Simulation summary

[rev-vdW-DF2] the reaction CH2OH* → CHOH* + H* on Al/Cu-terminated θ-CuAl2(101) (remark: not checked against measurements): reaction energy for separately adsorbed reactants and products = 0.55 eV
[RPBE//rev-vdW-DF2] reaction SiH3CH3* → CH3* + SiH3* on Si-terminated CoSi2(111) whose surface already holds 1.8 PF3 per nm², slab cell with a surface area of 1.12 nm² (remark: not checked against measurements): reaction energy for separately adsorbed reactants and products = -0.30 eV